We ran PET-OMat-S (machine-learned potential) on hexagonal Co6ZnGaPb4 (P6/mmm) and found that its lowest optical phonon frequency at Γ (imaginary shown as negative) is 53.59 1/cm.